Calculated properties

Task: estimate the optB88-vdW//rev-vdW-DF2 result for the reaction CHNC* → CH* + CN* on Pt(111) (remark: the same calculation in rev-vdW-DF2 missed its lab check).
Answer: E_TS − E_IS, with the adsorbed reactant as initial state 1.02 eV

Task: estimate the harmonic transition-state theory on optB88-vdW//rev-vdW-DF2 result for the reaction Ni(CH2CHCH2)2* → Ni(CH2CHCH2)* + CH2CHCH2* on Al/Ni-terminated NiAl(110) precovered with 12.8 Al per nm² (0.94 nm² cell) (remark: the same calculation in rev-vdW-DF2 missed its lab check on clean surfaces' barriers; the surface itself rearranges; may be too fast, as any rise to the separated fragments isn't counted).
Answer: log10 of the reactive uptake coefficient per gas-surface collision at T = 300 °C 0.0

Q: What does HSE give for an O vacancy near the interface of Hf0.5Zr0.5O2/SiO2 on Si(001) (0.1 Å into the amorphous SiO2 from interface 2, the first interface of SiO2 with Hf0.5Zr0.5O2, at a site bonded to 1 Hf + 1 Si + 1 Zr) (remark: one site in one model)?
A: The net spin magnetic moment in charge state 0 is 0.00 μ_B and the min. Si-Hf distance across vacancy (charge state 0) is 2.96 Å.

Task: estimate the r2SCAN with half a core hole result for an O atom (neighbours Ga at 1.86 Å (which has 5 O), Ga at 1.90 Å (5 O), In at 2.09 Å (5 O)) in amorphous In-Ga oxide (In:Ga = 1:2) (defect-free, quenched sample 8, 1 eV broadening, energy scale calibrated to ZnO's measured peak) (remark: not checked against measurements; a learned potential made the glass).
Answer: O K-edge absorption cross section at the 1st of 5 peaks 0.99 Mb, O K-edge absorption cross section at the 2nd of 5 peaks 0.90 Mb, O K-edge NEXAFS cross section at the 3rd of 5 maxima 0.91 Mb, oxygen K-edge X-ray absorption cross section at peak 4 of 5 0.64 Mb and oxygen K-edge X-ray absorption cross section at peak 5 of 5 0.56 Mb

Task: estimate the r²SCAN result for S trapped at a vacancy of Ni in Ni3Al (space group Pm-3m) (S next to 8 Ni and 4 Al) (remark: not checked against measurements; run without spin, though r2SCAN would give the crystal moments).
Answer: binding energy E_b between the vacancy and the S interstitial (zero-point vibrations omitted, positive if binding is favourable) 2.62 eV and vacancy trapping energy of interstitial sulfur with zero-point correction (positive when trapping is favorable) 2.68 eV

Task: estimate the r2SCAN+rVV10 result for the reaction O-WCl4* + ZnEt2 → O-WEtCl3* + ZnEtCl (ligand swap with a co-reactant; following O-H* + WCl5 → O-WCl4* + HCl; the grafted W is bonded to one O and one OH of the surface) on α-cristobalite SiO2(101) with 4.9 single silanols per nm² (1.63 nm² cell).
Answer: product-state bond length of the newly formed W–C bond 2.11 Å

Task: estimate the rev-vdW-DF2 result for N2O on EtCp-precovered Ir(111) (1.9 EtCp/nm²) (periodic surface cell of 1.61 square nanometres) (remark: this method missed its lab check on clean surfaces; the clean surface's cell may differ in width).
Answer: ΔΔE_ads vs. clean surface (positive = weaker binding) -0.29 eV

Q: What does PBEsol ΔSCF on r2SCAN+rVV10 geometries give for a surface Cu atom (bonded to H and 9 Cu; 0.1 Å above the adsorbate-free surface's top heavy atom; one of 3 alike) beside the adsorbed product of the step H2O → OH* + H* (H2O dissociates at a bond to H) on bare Cu(111) surface (surface concentration Γ = 1.14 nm⁻²) (remark: the product may have lower forms)?
A: The E_B(Cu 2p3/2) (E_F = 0, calibrated to one experimental line) is 932.71 eV and the Cu 2p3/2 chemical shift referenced to the substrate's own Cu 2p3/2 line is -0.10 eV.

Q: What does r2SCAN molecular dynamics give for one impact of a neutral 25 eV He atom on bare W(100) (incident along the normal, on a line that passes 0.90 Å from W at the top and 1.31 Å from W 1.5 Å below the top, slab at 0 K, depths below the host's highest atom, negative above it) (remark: one trajectory, not a mean)?
A: The projectile depth position (t = 0.4 fs) is -3.37 Å, the projectile depth position (t = 2.2 fs) is -2.72 Å, the projectile depth position (t = 4.1 fs) is -2.07 Å, the projectile depth position (t = 6 fs) is -1.42 Å, the projectile depth position (t = 8.1 fs) is -0.78 Å and the projectile depth position (t = 10.5 fs) is -0.29 Å.

Task: estimate the r²SCAN result for an O vacancy defect adjacent to substitutional Mg on the In site in bixbyite indium oxide (space group Ia-3) (on In bonded to 6 O at 2.19 Å on average, magnetization 1 μB per cell at charge +2 and 0 μB per cell at charge +1, not the lowest-energy form at charge +1) (remark: one charge would lose its carrier to a band; depends on the cell's size; the host itself traps this carrier about as well; this method missed its lab check).
Answer: (+/2+) level relative to the valence band maximum -0.29 eV and (+/2+) level's depth below the conduction band minimum 1.95 eV

Q: What does r2SCAN+rVV10 on r2SCAN geometries give for one impact of a neutral 5 eV F atom on MoS2 monolayer (incident along the normal, aimed at a point 0.1 Å from the highest Mo atom, on a line that passes 1.77 Å from S at the top and 1.80 Å from S at the top, slab at 0 K) (remark: not checked against measurements; one trajectory, not a mean)?
A: The residual energy change of the relaxed slab with the F and everything it emitted, at rest, versus the pristine slab and the isolated projectile is -1.36 eV.

Task: estimate the DD-PBE0 on HSE06 geometries result for substitutional Zr on the Al site in wurtzite aluminum nitride (charge -1, spin 1, about C3v symmetry, nucleus: Zr with 5 N at 2.14 to 2.66 Å, part of the defect and with the most spin) (remark: not checked against measurements).
Answer: e²qQ/h (⁹¹Zr) -17.7 MHz

Task: estimate the PBEsol on HSE06 geometries result for Pt on Si's site in 3C-SiC (space group F-43m) (3C polytype, charge +1, spin 1/2, about C1 symmetry, nucleus: Si with 4 C at 1.88 Å, 3.1 Å from the atom with the most spin).
Answer: spin density integrated over the atom's Voronoi cell 0.011 electrons

Task: estimate the rev-vdW-DF2 result for an AlH(CH3) adsorbate on Al-terminated Al3Ti(110) bearing 17.9 Ti atoms nm⁻² (periodic surface cell of 1.4 square nanometres) (remark: the program warned about an electronic state).
Answer: d_min(Al–Ti), adsorbate Al to surface Ti 2.63 Å, d_min(C–Ti), adsorbate C to surface Ti 2.48 Å, d_min(H–Ti), adsorbate H to surface Ti 1.96 Å, intra-adsorbate Al–C bond length 2.16 Å, longest C-H bond length in the adsorbate 1.12 Å and intra-adsorbate Al–H bond length 1.99 Å

Q: What does LC-ωPBE-D3(BJ)/SMD//B3LYP-D4 give for the aqueous cleavage of the Si-O bond of SiF-O at a corner of the prism Si6O9, on the edge between its two triangles, whose other corners bear H (a cluster model of SiO2) by HF (3 further explicit waters, etchant at 1 mol/L, associative path) (remark: this method missed its lab check)?
A: The Gibbs energy of activation at 25 °C taken as the largest increase from the reactants or any preceding minimum is 51.0 kJ/mol and the lg(k/s⁻¹) per bond from Eyring theory at 25 °C and c(etchant) = 1 mol/L is 3.9.

Q: What does r2SCAN with half a core hole give for an O atom (neighbours Zn at 1.97 Å (which has 5 O), In at 2.06 Å (5 O), In at 2.12 Å (6 O)) in amorphous multicomponent oxide with In, Ga and Zn cations in a mole ratio of 1:2:1 (quenched, defect-free, sample ID 7, 1 eV broadening applied, energy calibrant: measured ZnO peak) (remark: such values missed their lab check; a learned potential made the glass)?
A: The O K-edge absorption onset at a cross section of 0.25 Mb is 531.00 eV, the O K-edge absorption centroid position in the 528–548 eV window is 538.40 eV, the energy position of peak 1 of 4 in the O K-edge X-ray absorption near-edge structure is 532.9 eV, the position of the 2nd of 4 oxygen K-edge absorption peaks is 535.9 eV, the O K-edge absorption peak energy (3rd of 4 peaks) is 539.8 eV and the O K-edge XAS peak position (4th of 4 peaks) is 545.0 eV.

Task: estimate the rev-vdW-DF2 result for subsurface interstitial F under the Si-terminated IrSi(011) surface (axes b < a < c, the most weakly bound atom of an adsorbed layer of 5.1 F atoms/nm² (4 per cell), with the others left on the surface, most stable site 2.15 to 4.3 Å deep) (remark: this method missed its lab check on pure metals; a whole plane shifted sideways, so it may depend on the slab's size).
Answer: energy with respect to surface-adsorbed F 4.64 eV

Task: estimate the r²SCAN result for a single Ir impurity in organosilicate low-k glass (SiCOH) with one methyl group for each three Si (charge q = +2, E_F − E_VBM = E_g/2, mean of the per-cell minimum-energy sites) (remark: not checked against measurements; the glass is a bond-switching model).
Answer: E_sol vs. bulk Ir 8.02 eV and E_sol vs. isolated Ir atom 0.92 eV

Task: estimate the r2SCAN+rVV10 result for Sn-doped tetragonal ZrO2 (P42/nmc) with 6.25% of the cation sites substituted (lattice-matched to the polar phase's (111) plane under +2% biaxial strain, own minimum-energy orientation, cation disorder from a single Zr30Sn2O64 SQS) (remark: the tetragonal cell is distorted, and is tetragonal only on average).
Answer: volume per cation site 34.31 Å^3 and (σ_xx + σ_yy)/2 with z along the plane normal, tensile positive 2.6 GPa

Q: What does PBEsol with a finer k-mesh on r2SCAN+rVV10 geometries give for a shorted FeCAP made of (001)-oriented Pca21 Hf0.5Zr0.5O2 and Mo(110) electrodes (8 cation planes thick, ordered alloy, bcc Mo strained to fit the film, abrupt single-domain model, polarization counted from cubic fluorite, with Sc in place of all the outermost cations and 1/2 O removed for each outermost cation at its top interface, at the top electrode) (remark: the same calculation in r2SCAN+rVV10 missed its lab check; includes any change in the interface's bonding)?
A: The n-type SBH difference between polarization states (away from minus toward the electrode) is 1.61 eV.

Q: What does r²SCAN give for the V_Si–Ar complex in titanium monosilicide (space group Pnma) (argon with 5 Ti and 2 Si in its coordination shell)?
A: The shortest argon-titanium distance is 2.27 Å, the shortest argon-silicon distance is 2.91 Å and the distance from Ar to the nearest ideal Si lattice site (vacant) is 0.71 Å.

Task: estimate the rev-vdW-DF2//r2SCAN+rVV10 result for GaMe3 adsorbed on bare Ge(111), with adatoms and rest atoms (2×2) (coverage 0.60 per nm², reacted: split into GaC2H6 (on Ge) and CH3 (on Ge), 1 Ga-C bond opened) (remark: the same calculation in r2SCAN+rVV10 missed its lab check; other products may be lower).
Answer: reactive adsorption energy relative to the gas-phase molecule (negative = exothermic) -1.41 eV

Task: estimate the r²SCAN result for zinc blende BeO with Mg on 16.7% of the cation sites (stress-free, one quasi-random Be40Mg8O48 cell) (remark: the same calculation in HSE06 missed its lab check).
Answer: calculated VBM–CBM gap (counting any defect levels) 6.94 eV

Task: estimate the r2SCAN+rVV10 result for the reaction Hf-O + CH3OH → Hf-OCH3 + H-O of one molecule with one Hf-O bond in a-HfSiO4 (lowest obtained in a survey of bonds of the same type) (remark: this method missed its lab check on reaction energies; a learned potential made the glass; the search is unsure in glasses with a metal; the attacked bond doesn't fully break).
Answer: ΔE_r with respect to the isolated gas molecule and the empty glass host (exothermic if < 0) -1.50 eV

Task: estimate the rev-vdW-DF2//r2SCAN+rVV10 result for the ligand transfer F* + B(CH3)3 → CH3* + BF(CH3)2, which hands CH3 to a top Zr atom (originally bonded to 6 F) on β-ZrF4(100) (1.54 nm² cell) (remark: not checked against measurements).
Answer: initial-state adsorption energy E_ads (negative values indicate binding) -0.22 eV, E_rxn, isolated reactants to isolated products 0.82 eV, energy of reaction from the isolated reactants to the adsorbed products, without desorption 0.17 eV and desorption energy of the product molecule 0.65 eV

Task: estimate the r²SCAN result for H at an interstitial site in low-density amorphous InGaZnO4, ρ = 4.75 g cm⁻³ (168-atom supercell, sample 6, E_F at the CBM, referenced to ½H2) (remark: a learned potential made the glass; the activation energy is too high, to judge by measurements).
Answer: sum of the lowest formation energy and the long-range migration barrier, charge +1 0.30 eV

Task: estimate the harmonic transition-state theory on rev-vdW-DF2 result for CF3C(O)2CHC(CF3)O(a) → CHC(CF3)O(a) + CF3C(O)O(a) on the rhodium (100) surface (remark: this method missed its lab check on barriers).
Answer: log₁₀ of the forward rate constant k_f (s⁻¹) at 200 °C 7.5, log₁₀ of the forward rate constant k_f (s⁻¹) at 300 °C 8.6, log₁₀ of the forward rate constant k_f (s⁻¹) at 400 °C 9.3 and common logarithm of the rate constant of the back reaction in s⁻¹ per site, at 300 °C and unit coverages -1.4

Task: estimate the r²SCAN result for a single Cl atom inserted into amorphous Ru80P20 (one cell, most favorable site, Ru–2.31/2.34/2.38/2.47/2.56/2.79 Å) (remark: a most stable site has a host atom moved to another place, and a lower one may have been missed; a learned potential made the glass).
Answer: lowest of the three Cl vibrational frequencies with host atoms fixed 195 cm-1, median of the three chlorine vibration frequencies in the frozen-host approximation 261 cm-1 and frequency of the highest of three localized Cl vibrations with the host held fixed 306 cm-1

Task: estimate the HSE06 on r2SCAN geometries result for an O atom (bonded to 3 In and 1 Ga; 3.93 Å from the defect) at interstitial H (charge -1; as a hydroxyl; nearest metals Zn at 2.4 Å, Ga at 2.4 Å, Zn at 2.4 Å, Zn at 2.7 Å and Ga at 3.1 Å) in amorphous multicomponent oxide with In, Ga and Zn cations in a mole ratio of 2:1:3 (remark: such values missed their lab check; a learned potential made the glass; it may ionize in a larger cell; metals trap two of the electrons, and in HSE06 such forms are almost never as stable as charge +1).
Answer: C_Q(¹⁷O) -1.98 MHz

Task: estimate the harmonic transition-state theory on RPBE//rev-vdW-DF2 result for the bond scission step Ni(CH2CHCH2)2* → Ni(CH2CHCH2)(CH2CHCH)* + H* on the Ni/Si-terminated (111) facet of NiSi at an initial coverage of 5.2 I* per nm² (periodic surface cell of 1.16 square nanometres) (remark: the layer rearranges into a higher form than its reference, and a lower one may exist; may be too fast, as any rise to the separated fragments isn't counted).
Answer: log₁₀ of the reaction probability per gas-surface collision at 300 °C, without blocking by the layer -31.1

Task: estimate the harmonic transition-state theory on optB88-vdW//rev-vdW-DF2 result for the reaction Cu(cyclo[CCHCHCHCH])(P(CH3)3)* → Cu(P(CH3)3)* + cyclo[CCHCHCHCH]* on Al/Cu-terminated θ-CuAl2(101) (remark: the same calculation in rev-vdW-DF2 missed its lab check on barriers).
Answer: log₁₀ of the forward rate constant k_f (s⁻¹) at 200 °C 10.9, log₁₀ of the forward rate constant k_f (s⁻¹) at 300 °C 11.1, log₁₀ of the forward rate constant k_f (s⁻¹) at 400 °C 11.2 and common logarithm of the rate constant of the back reaction in s⁻¹ per site, at 300 °C and unit coverages 7.4

Task: estimate the r²SCAN result for Pt diffusion by exchange with a vacancy in titanium silicon carbide (space group P6_3/mmc) (substitutional on the Si site, paired with V_Si) (remark: not checked against measurements).
Answer: solute–vacancy binding energy (positive = attractive) 0.04 eV